ωB97M-V//ωB97X-D3(BJ) run on gas-phase dissociation TeMe(OtBu)⁻ → TeMe + OtBu⁻ (remark: not checked against measurements) finished: ΔE_diss(0 K) = 0.92 eV
ωB97M-V//ωB97X-D3(BJ) run on gas-phase dissociation BH2(NMe2)⁺ → BH2 + NMe2⁺ (rearranged) (remark: not checked against measurements) finished: ΔE_diss(0 K) = 2.29 eV
ωB97M-V//ωB97X-D3(BJ) run on gas-phase dissociation IrCp(vtms)⁻ (rearranged) → Ir(vtms) + Cp⁻, vtms: vinyltrimethylsilane (remark: not checked against measurements) finished: ΔE_diss(0 K) = 3.37 eV
ωB97M-V//ωB97X-D3(BJ) run on gas-phase dissociation LaCl3(PMe3)⁻ → LaCl2(PMe3) + Cl⁻ (remark: not checked against measurements) finished: ΔE_diss(0 K) = 2.78 eV
ωB97M-V//ωB97X-D3(BJ) run on gas-phase dissociation YH(NMe2)2⁻ → Y(NMe2)2 + H⁻ (remark: not checked against measurements) finished: ΔE_diss(0 K) = 2.74 eV
ωB97M-V//ωB97X-D3(BJ) run on gas-phase dissociation Mo(C2Me2)(CO)5⁺ → Mo(CO)5⁺ + MeC≡CMe, C2Me2: 2-butyne (remark: not checked against measurements; far from the other functionals) finished: ΔE_diss(0 K) = 2.01 eV
ωB97M-V//ωB97X-D3(BJ) run on the gas-phase dissociation SeH(NiPr2)⁻ (in loosely held pieces) → Se(NiPr2)⁻ + H (remark: not checked against measurements) finished: ΔE_diss(0 K) = 1.92 eV
ωB97M-V//ωB97X-D3(BJ) run on the gas-phase dissociation YEt2(OH)⁻ (rearranged) → YEt2 + OH⁻ (remark: not checked against measurements) finished: ΔE_diss(0 K) = 4.22 eV